DFT results

Q: What does AM05 give for the (001) surface plane of α-SrSi₂ (6.6 Å thick film) (remark: doubtful: it includes the strain energy of another functional's geometry)?
A: The γ_surf is 0.93 J/m^2.

Q: What does DFT-PBE give for the point defect As_{Ga}⁰ in CuAu-ordered GaSb₀.₅As₀.₅ (space group P4̄m2, No. 115) (32-atom simulation cell, with respect to the elemental phases)?
A: The energy of formation is 1.40 eV.